{"compound": "porous carbon-doped oxide (SiCOH) with a methyl-to-silicon ratio of 2:3 (Si27C18O45H54 supercell)", "system": "one NH3 molecule, at one cell's bottleneck, centred 2.69 Å from the nearest atom of the undisturbed glass, closest contact H to O 2.36 Å", "method": "rev-vdW-DF2 on r²SCAN+rVV10 geometries", "remark": "not checked against measurements; the glass is a bond-switching model; the top is approximate, as no saddle converged", "bottleneck energy of the easiest permeation path through the glass, relative to the permeant in vacuum [eV]": -0.26, "activation energy for diffusion, from the most stable site to the top of the easiest path through the glass [eV]": 0.12}
{"compound": "normal-density SiO2 continuous random network generated by bond switching", "system": "one H2 molecule, at one cell's bottleneck, in a ring of 8 Si and 8 O atoms, centred 2.12 Å from the nearest atom of the undisturbed glass, closest contact H to O 2.41 Å", "method": "r²SCAN on r²SCAN+rVV10 geometries", "remark": "the same calculation in r2SCAN+rVV10 missed its lab check on average over such films; the glass is a bond-switching model", "bottleneck energy of the easiest permeation path through the glass, relative to the permeant in vacuum [eV]": 0.40, "activation energy for diffusion, from the most stable site to the top of the easiest path through the glass [eV]": 0.43}
{"compound": "hydrogenated amorphous silicon nitride (SiN:H) with 20% H (modelled as Si44N62H26)", "system": "one N2 molecule, at one cell's bottleneck, in a ring of 8 Si and 8 N atoms, centred 1.37 Å from the nearest atom of the undisturbed glass, closest contact N to H 2.02 Å", "method": "r²SCAN on r²SCAN+rVV10 geometries", "remark": "not checked against measurements; the glass is a bond-switching model; for the intact gas, which may also react with the glass", "bottleneck energy of the easiest permeation path through the glass, relative to the permeant in vacuum [eV]": 2.40, "activation energy for diffusion, from the most stable site to the top of the easiest path through the glass [eV]": 2.00}
{"compound": "amorphous SiOCN with 11 at.% H (Si40O40N18C10H14 model)", "system": "one Cl2 molecule", "method": "r²SCAN on r²SCAN+rVV10 geometries", "remark": "not checked against measurements; the glass is a bond-switching model; for the intact gas, which may also react with the glass; may be too low, as a cell with no path isn't counted", "median percolation barrier for permeation through 2 glass cells, each measured from the free gas [eV]": 0.85, "median migration energy Em of 2 model cells (deepest site to the peak of the lowest-barrier path across the glass) [eV]": 1.00}
{"compound": "methyl-terminated OSG (SiCOH) with Me/Si ≈ 0.33 (Si30C10O55H30 cell)", "system": "one NH3 molecule, at one cell's bottleneck, in a ring of 10 Si and 10 O atoms, centred 0.9 Å from the nearest atom of the undisturbed glass, closest contact H to O 2.10 Å", "method": "rev-vdW-DF2 on r²SCAN+rVV10 geometries", "remark": "not checked against measurements; the glass is a bond-switching model; a lower path may be missing", "bottleneck energy of the easiest permeation path through the glass, relative to the permeant in vacuum [eV]": 0.40, "activation energy for diffusion, from the most stable site to the top of the easiest path through the glass [eV]": 0.81}
{"compound": "amorphous Si36F8O68 representing fluorosilicate glass (SiOF) with 7 at.% F", "system": "one HF molecule, at one cell's bottleneck, in a ring of 7 Si and 7 O atoms, centred 2.06 Å from the nearest atom of the undisturbed glass, closest contact H to O 1.77 Å", "method": "PBE0-D3(BJ) on r²SCAN+rVV10 geometries", "remark": "not checked against measurements; the glass is a bond-switching model", "bottleneck energy of the easiest permeation path through the glass, relative to the permeant in vacuum [eV]": 0.09, "activation energy for diffusion, from the most stable site to the top of the easiest path through the glass [eV]": 0.49}
{"compound": "PSG with a 1:8 P:Si atomic ratio (modeled as Si32P4O74)", "system": "one HCl molecule", "method": "r²SCAN+rVV10", "remark": "not checked against measurements; the glass is a bond-switching model; for the intact gas, which may also react with the glass; in some cells a lower path may be missing", "median percolation barrier for permeation through 5 glass cells, each measured from the free gas [eV]": 1.08, "zero-point-corrected permeation barrier (maximum along the most favorable pathway through the glass, referenced to the isolated gas-phase species, median of 5 simulation cells) [eV]": 1.14, "median migration energy Em of 5 model cells (deepest site to the peak of the lowest-barrier path across the glass) [eV]": 1.56, "ZPE-corrected Ea for diffusion (energy maximum on the lowest-barrier route through the amorphous solid, relative to the deepest site, median of 5 cells) [eV]": 1.57}